Calculated properties

| formula | symmetry | case | theory | defect formation energy [eV] |
|---|---|---|---|---|
| Bi3OTe3 | P6_3/m, No. 176 | neutral V(Bi) center, at the Bi-rich extreme | r²SCAN+rVV10 | -0.15 |